Relaxed structures from a DFT study of interstitial H in amorphous In-Mg oxide (In:Mg = 5:1)

They can include metastable forms and reference structures, such as a clean host or a free molecule. Learned potentials proposed many of the starting structures, and made any amorphous part.

A periodic cell (HIn50Mg10O85, charge -1), relaxed in HSE06:
146
Lattice="12.3507 0 0 0 12.3507 0 0 0 12.3507" pbc="T T T"
In 5.006 0.366 0.017
O 0.758 11.988 0.199
In 11.623 1.131 0.422
In 2.307 6.403 0.411
In 11.728 4.291 0.525
O 3.274 4.392 0.518
In 6.832 7.856 0.612
O 8.692 6.965 0.659
O 2.15 8.518 0.733
O 9.478 0.331 0.752
O 5.331 6.441 0.849
O 3.685 11.155 0.809
O 5.494 2.163 0.988
In 8.517 2.238 1.006
O 7.833 4.307 1.029
In 5.564 4.257 1.072
In 8.431 10.978 1.334
O 10.571 2.761 1.372
O 10.743 10.178 1.449
O 6.451 11.94 1.379
In 10.577 7.997 1.461
O 10.873 5.855 1.837
In 2.058 12.227 1.905
O 7.218 9.319 2.098
In 5.22 10.336 2.149
O 0.504 3.972 2.434
In 8.862 5.575 2.428
O 12.187 0.693 2.488
O 2.257 6.211 2.474
O 2.76 1.673 2.643
In 2.643 3.92 2.598
O 0.095 8.017 2.631
Mg 0.314 5.987 2.83
In 2.188 8.512 2.798
In 5.822 1.248 2.868
O 7.748 1.941 2.858
O 4.674 4.657 2.894
Mg 5.139 6.58 2.944
O 4.421 8.547 3.041
O 1.876 10.605 3.161
In 11.525 2.588 3.341
O 7.214 6.477 3.32
O 9.743 7.912 3.448
O 8.92 11.021 3.398
In 10.84 11.696 3.355
O 4.781 11.932 3.607
O 9.694 4.091 3.831
In 8.13 9.183 4.022
O 5.087 2.388 4.43
In 11.527 8.278 4.45
O 10.362 1.273 4.544
In 3.166 1.568 4.748
In 8.419 2.398 4.712
O 2.662 3.649 4.705
Mg 4.61 4.337 4.831
O 0.062 6.176 4.769
O 11.692 10.415 4.822
O 2.223 8.425 4.951
O 6.327 9.876 5.031
O 5.064 6.471 5.132
In 4.498 8.604 5.196
In 1.694 10.575 5.246
In 10.828 5.033 5.253
O 12.032 3.333 5.435
In 7.24 6.303 5.402
O 1.659 0.342 5.47
O 7.268 4.117 5.526
O 7.075 0.906 5.632
In 5.438 11.776 5.605
O 8.24 8.108 5.86
Mg 1.417 3.988 6.123
O 3.715 10.443 6.066
Mg 1.385 7.171 6.244
Mg 5.798 2.39 6.321
O 11.908 8.119 6.452
O 4.296 1.008 6.613
In 11 1.966 6.604
O 9.015 2.47 6.787
O 4.827 4.089 6.783
O 9.701 5.623 6.807
In 10.979 10.607 6.818
O 8.912 10.913 6.804
In 7.214 9.559 7.046
O 2.097 5.524 7.101
Mg 5.013 6.176 7.236
O 5.237 8.343 7.216
O 0.896 10.614 7.307
O 11.533 0.208 7.42
In 1.537 0.396 7.549
In 8.013 0.408 7.473
In 8.116 4.296 7.455
O 1.714 2.605 7.603
O 6.995 6.104 7.575
O 6.164 11.373 7.663
In 10.71 7.156 7.823
O 2.241 8.189 8.011
In 3.778 9.686 8.035
O 6.532 1.915 8.226
In 3.459 3.754 8.24
O 11.098 3.009 8.523
O 10.893 9.297 8.503
In 4.867 0.537 8.643
O 3.066 11.812 8.803
O 12.225 6.124 8.901
In 0.672 9.282 8.915
O 4.211 5.72 8.958
In 2.067 6.336 9.106
Mg 7.621 7.221 9.052
O 7.644 9.202 9.124
O 9.149 0.636 9.164
Mg 11.153 0.246 9.392
O 0.744 0.82 9.513
In 0.485 2.94 9.53
O 8.066 4.125 9.531
O 9.533 7.172 9.593
O 4.29 2.456 9.754
O 2.077 4.242 9.868
O 4.475 9.604 9.938
In 9.596 2.759 9.971
In 6.416 2.726 10.153
H 0.565 7.986 10.176
In 9.589 9.374 10.202
In 6.373 10.241 10.52
O 5.788 12.286 10.507
O 10.84 11.054 10.626
In 11.332 6.518 10.735
O 1.519 10.127 10.748
In 2.025 12.127 10.719
In 4.986 6.148 10.83
O 6.916 6.927 10.84
O 10.768 1.414 10.958
O 3.147 7.089 10.985
Mg 9.113 0.082 11.112
O 7.997 1.998 11.338
O 5.963 4.378 11.336
O 10.221 4.7 11.277
In 2.777 3.027 11.464
In 8.199 5.332 11.511
O 8.244 10.518 11.514
O 10.948 8.372 11.726
In 3.42 9.281 11.7
O 0.609 2.817 11.779
O 3.091 1.065 11.877
O 0.443 5.87 12.071
In 12.068 10.191 12.113
O 5.517 9.339 12.328

A periodic cell (HIn50Mg10O85, charge -1), relaxed in r2SCAN:
146
Lattice="12.3507 0 0 0 12.3507 0 0 0 12.3507" pbc="T T T"
O 0.818 11.895 0.15
In 11.709 1.109 0.402
In 2.207 6.436 0.399
In 11.772 4.314 0.546
O 3.313 4.461 0.507
In 6.933 7.932 0.555
O 8.745 6.954 0.682
O 1.932 8.616 0.677
O 9.583 0.331 0.811
O 3.697 11.128 0.753
O 5.491 2.201 0.949
O 5.491 6.466 0.916
In 8.605 2.264 1.074
In 5.631 4.288 1.148
O 7.889 4.332 1.167
O 6.441 11.955 1.343
O 10.648 2.753 1.385
In 8.421 11.029 1.389
In 10.656 7.985 1.481
O 10.875 10.153 1.476
O 10.949 5.849 1.83
In 2.107 12.255 1.85
O 7.242 9.333 2.146
In 5.224 10.307 2.127
O 12.327 0.711 2.451
O 0.548 3.995 2.467
O 2.223 6.265 2.455
O 2.885 1.691 2.583
In 2.676 3.951 2.575
In 8.92 5.691 2.563
In 5.814 1.258 2.832
O 0.085 8.043 2.768
In 2.177 8.518 2.795
O 7.77 1.878 2.877
O 4.687 4.739 2.927
Mg 0.303 6 2.935
Mg 5.269 6.638 3.008
O 4.429 8.534 3.062
O 2.03 10.621 3.116
In 10.995 11.612 3.193
In 11.579 2.594 3.366
O 9.722 7.73 3.394
O 9.024 11.036 3.409
O 7.273 6.559 3.604
O 4.87 11.889 3.6
O 9.731 4.096 3.872
In 8.264 9.156 4.07
O 5.082 2.418 4.387
O 10.436 1.265 4.565
In 11.495 8.345 4.595
In 3.186 1.598 4.728
In 8.482 2.396 4.713
O 2.644 3.681 4.684
Mg 4.575 4.38 4.843
O 11.942 10.534 4.78
O 0.03 6.208 4.859
O 2.237 8.407 4.979
O 5.041 6.453 5.23
In 4.441 8.557 5.239
O 6.491 9.738 5.157
In 1.778 10.623 5.195
O 1.677 0.401 5.425
In 10.815 5.034 5.384
O 12.068 3.362 5.466
O 7.096 0.939 5.629
O 7.191 3.981 5.584
O 9.767 9.144 5.636
In 5.524 11.787 5.583
In 7.238 6.204 5.663
O 3.845 10.481 6.021
Mg 1.45 3.95 6.167
Mg 5.796 2.453 6.264
Mg 1.398 7.108 6.298
In 10.711 10.829 6.51
O 4.356 1.021 6.61
In 11.096 1.966 6.641
H 9.019 11.564 6.621
O 9.447 5.688 6.705
O 12.016 8.043 6.678
O 9.094 2.45 6.822
O 4.683 4.053 6.775
O 7.947 7.839 6.933
O 2.051 5.462 7.219
Mg 4.854 6.113 7.305
O 5.006 8.322 7.339
In 6.78 9.481 7.279
O 1.328 10.582 7.326
O 11.628 0.155 7.391
In 10.034 7.75 7.361
In 1.59 0.383 7.53
In 8.014 0.573 7.523
O 1.701 2.546 7.634
In 7.994 4.125 7.563
O 6.285 11.487 7.673
O 6.747 5.784 7.785
O 2.278 8.113 8.005
In 3.48 9.815 8.053
O 6.597 2.083 8.223
In 3.412 3.715 8.313
O 10.717 9.697 8.366
O 11.161 3.122 8.527
In 4.912 0.624 8.64
In 0.444 9.074 8.552
O 3.143 11.921 8.836
Mg 7.589 7.197 8.937
O 4.181 5.653 9.093
O 9.197 0.582 9.194
In 2.152 6.355 9.219
O 0.206 7.099 9.319
O 7.57 9.292 9.254
Mg 11.178 0.048 9.379
O 9.56 7.311 9.438
O 0.738 0.694 9.51
O 8.117 4.085 9.642
In 0.475 2.774 9.651
O 4.347 2.479 9.825
O 2.014 4.189 9.915
O 4.408 9.781 9.939
In 9.673 2.76 10.001
In 9.557 9.42 10.236
In 6.468 2.679 10.278
O 5.894 0.085 10.497
O 1.394 9.941 10.514
In 6.332 10.329 10.604
In 11.183 6.519 10.675
In 2.034 11.973 10.682
O 6.984 6.945 10.821
O 10.803 11.044 10.771
O 10.893 1.401 10.899
In 5.054 6.152 10.916
O 3.231 7.148 11.086
Mg 9.18 0.07 11.176
O 10.234 4.692 11.276
O 8.103 1.967 11.408
O 6.059 4.386 11.416
In 2.826 3.014 11.514
In 8.186 5.301 11.589
O 8.218 10.537 11.618
O 10.937 8.351 11.711
In 3.371 9.272 11.679
O 3.053 1.014 11.85
O 0.662 2.769 11.884
O 0.424 5.85 11.938
In 12.189 10.06 12.093
In 4.984 0.39 12.348
O 5.489 9.319 12.342

A periodic cell (HIn50Mg10O85, charge -1), relaxed in HSE06:
146
Lattice="12.3507 0 0 0 12.3507 0 0 0 12.3507" pbc="T T T"
In 4.972 0.405 0.001
O 0.81 11.917 0.15
In 11.706 1.127 0.399
In 2.221 6.415 0.405
In 11.76 4.324 0.548
O 3.292 4.433 0.526
In 6.92 7.928 0.578
O 8.728 6.962 0.688
O 2.042 8.561 0.71
O 9.56 0.328 0.795
O 3.703 11.144 0.767
O 5.503 6.455 0.934
O 5.464 2.198 0.981
In 8.603 2.265 1.072
In 5.621 4.285 1.152
O 7.886 4.333 1.163
O 6.416 11.964 1.346
O 10.64 2.758 1.375
O 10.962 10.132 1.446
In 8.363 11.065 1.372
In 10.677 7.986 1.47
O 10.937 5.86 1.826
In 2.099 12.237 1.855
O 7.223 9.355 2.145
In 5.206 10.313 2.135
O 12.284 0.7 2.451
O 0.523 3.98 2.475
O 2.205 6.233 2.459
O 2.839 1.672 2.604
In 2.656 3.951 2.592
In 8.917 5.705 2.556
In 5.826 1.26 2.846
O 0.092 8.042 2.773
In 2.183 8.498 2.81
O 7.771 1.894 2.877
O 4.677 4.734 2.929
Mg 0.29 5.998 2.929
Mg 5.282 6.628 3.02
O 4.438 8.536 3.081
O 2.019 10.611 3.123
In 11.054 11.511 3.118
O 9.073 11.021 3.347
In 11.553 2.589 3.366
O 9.72 7.774 3.364
O 7.286 6.549 3.613
O 4.905 11.887 3.614
O 9.721 4.13 3.874
In 8.275 9.19 4.056
O 5.079 2.411 4.392
O 10.408 1.345 4.601
In 11.485 8.335 4.59
In 3.191 1.593 4.731
In 8.474 2.417 4.719
O 2.642 3.664 4.69
Mg 4.57 4.368 4.843
O -0.001 6.227 4.845
O 11.945 10.523 4.777
O 2.251 8.404 4.983
O 5.054 6.453 5.235
In 4.449 8.555 5.243
O 6.516 9.744 5.165
In 1.789 10.613 5.201
O 1.717 0.379 5.447
In 10.82 5.029 5.382
O 12.069 3.376 5.496
O 7.105 0.946 5.632
O 7.2 3.992 5.6
O 9.771 9.152 5.626
In 5.531 11.789 5.598
In 7.235 6.209 5.663
O 3.855 10.469 6.028
Mg 1.461 3.931 6.185
Mg 5.801 2.453 6.273
Mg 1.39 7.103 6.286
In 10.717 10.836 6.502
O 4.376 1.011 6.615
In 11.071 1.977 6.639
H 9.036 11.588 6.607
O 9.471 5.694 6.707
O 12.009 8.029 6.675
O 9.08 2.468 6.846
O 4.673 4.05 6.776
O 7.952 7.838 6.929
O 2.027 5.465 7.217
Mg 4.869 6.099 7.299
In 10.028 7.76 7.35
O 5.01 8.325 7.331
In 6.779 9.472 7.278
O 1.325 10.575 7.326
O 11.627 0.169 7.377
In 1.583 0.373 7.536
In 8.008 0.588 7.523
O 1.727 2.534 7.65
In 8.031 4.16 7.56
O 6.303 11.48 7.667
O 6.76 5.79 7.783
O 2.279 8.118 8.005
In 3.483 9.809 8.052
O 6.581 2.059 8.24
In 3.429 3.704 8.326
O 10.725 9.695 8.346
O 11.164 3.097 8.547
In 0.44 9.058 8.525
In 4.915 0.615 8.648
O 3.141 11.92 8.834
Mg 7.602 7.198 8.939
O 4.182 5.649 9.076
O 9.188 0.603 9.188
In 2.162 6.354 9.199
O 0.231 7.112 9.348
O 7.56 9.289 9.256
Mg 11.165 0.075 9.366
O 9.575 7.332 9.427
O 0.732 0.694 9.511
In 0.492 2.773 9.632
O 8.126 4.08 9.636
O 4.36 2.482 9.828
O 2.024 4.178 9.913
O 4.399 9.767 9.938
In 9.668 2.752 10.004
In 9.543 9.421 10.216
In 6.473 2.705 10.262
O 5.86 0.049 10.51
O 1.396 9.953 10.546
In 6.323 10.319 10.607
In 11.194 6.537 10.681
O 10.778 11.046 10.729
In 2.031 11.978 10.678
O 6.986 6.928 10.82
O 10.87 1.392 10.912
In 5.065 6.142 10.89
O 3.245 7.11 11.082
Mg 9.176 0.073 11.167
O 10.227 4.727 11.276
O 8.083 1.983 11.41
O 6.049 4.387 11.422
In 2.805 3.013 11.519
In 8.185 5.306 11.606
O 8.212 10.539 11.611
O 10.928 8.363 11.704
In 3.387 9.245 11.675
O 3.054 1.02 11.821
O 0.641 2.781 11.865
O 0.417 5.862 11.969
In 12.157 10.102 12.037
O 5.494 9.312 12.336

A periodic cell (HIn50Mg10O85, charge -1), relaxed in r2SCAN:
146
Lattice="12.3507 0 0 0 12.3507 0 0 0 12.3507" pbc="T T T"
In 4.991 0.372 0.01
O 5.522 9.334 0.019
O 0.845 11.862 0.188
O 3.312 4.39 0.412
In 2.215 6.397 0.382
In 11.513 0.795 0.564
In 11.723 4.289 0.554
In 6.897 7.881 0.612
O 1.899 8.632 0.656
O 9.436 0.29 0.834
O 8.748 6.964 0.757
O 3.687 11.13 0.807
O 5.42 6.434 0.9
O 5.545 2.156 0.984
In 8.502 2.247 1.079
In 5.595 4.239 1.111
O 7.86 4.328 1.18
O 10.588 2.69 1.345
In 8.396 10.947 1.396
O 6.441 11.928 1.369
In 10.609 7.977 1.514
O 10.833 10.15 1.481
O 10.931 5.836 1.894
In 2.095 12.228 1.922
O 7.219 9.288 2.152
In 5.23 10.315 2.165
O 0.601 3.996 2.309
O 2.3 6.266 2.43
O 12.269 0.567 2.513
In 2.703 3.91 2.565
In 8.94 5.584 2.575
O 2.848 1.67 2.667
O 0.125 7.962 2.683
In 2.207 8.502 2.783
In 5.777 1.244 2.891
O 7.727 1.895 2.909
O 4.715 4.695 2.913
Mg 0.37 5.928 2.906
Mg 5.236 6.61 3.005
O 4.425 8.529 3.062
In 11.575 2.53 3.2
O 1.92 10.583 3.164
O 8.926 10.94 3.449
In 10.86 11.588 3.378
O 7.327 6.6 3.501
O 9.814 7.869 3.558
O 4.834 11.873 3.635
O 9.765 4.06 3.917
In 8.163 9.081 4.078
O 5.07 2.406 4.45
O 10.365 1.171 4.476
In 11.641 8.219 4.535
In 8.48 2.371 4.734
O 2.709 3.777 4.703
In 3.115 1.681 4.837
Mg 4.642 4.392 4.858
O 0.193 6.077 4.858
O 11.727 10.369 4.865
O 12.327 3.114 4.979
O 2.212 8.406 4.972
O 6.413 9.799 5.097
O 5.15 6.486 5.188
In 4.532 8.581 5.253
In 1.742 10.572 5.252
In 10.98 4.872 5.447
O 1.667 0.34 5.469
O 7.262 4.006 5.594
In 7.425 6.25 5.553
In 5.483 11.799 5.632
O 7.11 0.926 5.673
Mg 1.339 4.092 6.082
O 8.476 8.194 6.148
O 3.772 10.449 6.06
In 11.216 1.997 6.336
Mg 5.849 2.443 6.307
Mg 1.44 7.122 6.299
O 9.449 5.712 6.549
O 4.332 1.051 6.645
O 11.939 8.008 6.565
O 9.221 2.45 6.823
O 4.876 4.134 6.804
In 10.988 10.817 6.808
O 8.92 11.033 6.824
In 7.237 9.65 7.137
O 11.774 4.023 7.223
O 2.198 5.523 7.189
Mg 5.065 6.184 7.288
O 5.308 8.367 7.307
O 0.864 10.652 7.27
O 11.593 0.376 7.479
In 8.132 0.531 7.513
O 1.817 2.592 7.458
In 8.13 4.193 7.52
In 10.134 7.534 7.459
In 1.582 0.422 7.567
O 7.021 6.07 7.664
O 6.144 11.405 7.717
O 2.368 8.242 7.982
In 3.838 9.766 8.075
O 6.639 2.006 8.216
In 3.468 3.778 8.206
O 10.797 9.439 8.442
In 4.898 0.607 8.664
In 0.582 9.123 8.707
O 3.101 11.823 8.8
In 0.286 3.23 8.973
O 4.313 5.72 9.067
Mg 7.582 7.237 9.126
O 9.269 0.676 9.235
In 2.27 6.41 9.165
O 7.681 9.229 9.202
O 0.277 7.094 9.274
Mg 11.257 0.245 9.491
O 0.808 0.971 9.53
O 9.556 7.173 9.46
O 8.199 4.104 9.587
O 4.362 2.516 9.747
O 1.988 4.237 9.79
In 9.882 2.857 10.032
O 4.493 9.729 10.006
In 6.542 2.687 10.198
In 9.646 9.449 10.256
O 5.915 0.063 10.514
O 1.462 9.964 10.548
In 6.402 10.305 10.572
In 11.254 6.508 10.668
O 10.959 11.043 10.741
In 1.972 12.047 10.666
O 6.968 6.942 10.922
In 5.033 6.12 10.978
O 10.893 1.375 11.092
O 3.222 7.159 11.079
Mg 9.105 0.15 11.159
H 0.183 2.268 11.323
In 2.763 2.996 11.327
O 8.158 2.051 11.386
O 6.105 4.362 11.389
O 10.219 4.747 11.351
In 8.187 5.285 11.612
O 8.269 10.556 11.566
O 10.963 8.329 11.711
In 3.407 9.3 11.729
O 3.095 1.027 11.794
O 0.427 5.801 11.949
O 0.683 2.682 12.052
In 12.279 9.982 12.162

A periodic cell (HIn50Mg10O85, charge -1), relaxed in HSE06:
146
Lattice="12.3507 0 0 0 12.3507 0 0 0 12.3507" pbc="T T T"
In 4.979 0.376 0.022
O 5.538 9.319 0.016
O 0.815 11.876 0.201
O 3.302 4.358 0.422
In 2.24 6.377 0.39
In 11.512 0.852 0.579
In 11.72 4.315 0.554
In 6.892 7.866 0.624
O 2.065 8.543 0.711
O 9.44 0.299 0.826
O 8.738 6.962 0.759
O 3.695 11.137 0.824
O 5.437 6.413 0.903
O 5.518 2.143 1.016
In 8.507 2.244 1.072
In 5.578 4.224 1.111
O 7.857 4.32 1.175
O 10.582 2.72 1.349
O 10.777 10.138 1.441
In 8.402 10.948 1.369
O 6.442 11.92 1.361
In 10.605 7.983 1.505
O 10.915 5.855 1.896
In 2.078 12.196 1.936
O 7.226 9.29 2.144
In 5.239 10.314 2.167
O 0.581 3.998 2.308
O 2.288 6.225 2.44
O 12.223 0.573 2.523
In 2.681 3.91 2.579
In 8.936 5.57 2.562
O 2.791 1.646 2.68
O 0.132 7.981 2.672
In 2.231 8.477 2.808
In 5.815 1.225 2.901
O 7.744 1.909 2.907
O 4.707 4.686 2.912
Mg 0.359 5.942 2.894
Mg 5.258 6.592 3.017
O 4.455 8.526 3.086
In 11.561 2.551 3.205
O 1.932 10.567 3.186
O 8.915 10.96 3.423
In 10.821 11.639 3.421
O 7.349 6.572 3.507
O 9.816 7.922 3.547
O 4.884 11.863 3.646
O 9.769 4.074 3.925
In 8.168 9.11 4.069
O 5.078 2.385 4.444
O 10.351 1.201 4.486
In 11.638 8.248 4.512
In 8.473 2.393 4.738
O 2.711 3.745 4.705
In 3.129 1.661 4.824
O 0.174 6.098 4.836
Mg 4.64 4.368 4.853
O 11.694 10.392 4.868
O 12.324 3.108 4.978
O 2.226 8.402 4.982
O 6.438 9.799 5.112
O 5.175 6.484 5.191
In 4.561 8.577 5.26
In 1.766 10.562 5.269
In 10.997 4.883 5.44
O 1.713 0.318 5.497
O 7.27 4.011 5.61
In 7.434 6.255 5.552
In 5.49 11.799 5.648
O 7.124 0.928 5.68
Mg 1.347 4.063 6.091
O 8.479 8.204 6.149
O 3.79 10.429 6.067
In 11.209 2.017 6.342
Mg 5.85 2.434 6.315
Mg 1.42 7.114 6.283
O 9.464 5.722 6.535
O 11.923 8.011 6.535
O 4.348 1.039 6.647
O 9.22 2.465 6.817
O 4.862 4.119 6.798
In 11 10.818 6.822
O 8.933 11.045 6.874
In 7.246 9.656 7.14
O 11.779 4.026 7.204
O 2.179 5.524 7.185
Mg 5.083 6.161 7.277
O 5.315 8.364 7.304
O 0.858 10.641 7.269
In 10.134 7.545 7.438
O 11.595 0.385 7.458
In 8.14 0.549 7.515
O 1.815 2.586 7.483
In 8.17 4.217 7.511
In 1.581 0.415 7.579
O 7.037 6.068 7.655
O 6.138 11.392 7.716
O 2.372 8.253 8.004
In 3.857 9.753 8.077
O 6.627 1.971 8.23
In 3.471 3.768 8.212
O 10.817 9.433 8.438
In 4.895 0.596 8.671
In 0.591 9.119 8.718
O 3.101 11.811 8.801
In 0.28 3.251 8.967
O 4.321 5.706 9.047
In 2.283 6.406 9.15
Mg 7.589 7.228 9.122
O 9.275 0.743 9.227
O 7.657 9.222 9.205
O 0.294 7.093 9.281
O 9.565 7.188 9.431
Mg 11.251 0.287 9.473
O 0.808 0.931 9.528
O 8.211 4.092 9.571
O 4.372 2.518 9.745
O 1.994 4.229 9.787
In 9.898 2.866 10.028
O 4.477 9.724 10.019
In 6.556 2.695 10.182
In 9.609 9.443 10.214
O 5.878 0.035 10.528
O 1.395 9.968 10.59
In 6.388 10.303 10.585
In 11.264 6.531 10.666
O 10.867 11.078 10.686
In 1.967 12.03 10.67
O 6.974 6.915 10.916
In 5.047 6.096 10.953
Mg 9.13 0.154 11.144
O 10.895 1.386 11.101
O 3.239 7.109 11.063
H 0.166 2.299 11.316
In 2.755 2.987 11.323
O 10.217 4.784 11.348
O 8.148 2.059 11.389
O 6.105 4.348 11.392
O 8.258 10.557 11.548
In 8.186 5.279 11.625
O 10.936 8.351 11.682
In 3.436 9.265 11.743
O 3.092 1.019 11.763
O 0.67 2.704 12.043
O 0.418 5.837 11.98
In 12.133 10.084 12.1
